DFT results

r²SCAN+SOC predicts that Al$_{8}$C$_{3}$N$_{4}$ (space group #166) has an electronic density of states near the Fermi level (within about 0.4 eV) of 0.080 states/eV per atom. LDA predicts that a neutral Y interstitial in Y2ZnAl (space group Amm2) (24-atom cell) has an electronic density of states near the Fermi level (within about 0.4 eV) of 0.923 states/eV per atom.